DFT results

According to rev-vdW-DF2, a sheet of SnCdSeTe (on the lattice of SnGeSeTe) has an average nearest-neighbour interatomic distance of 2.846 Å, a thickness d from the bottommost to the topmost atom of 9.220 Å and a Cd-site bond length averaged over the 3 nearest neighbours of 2.856 Å.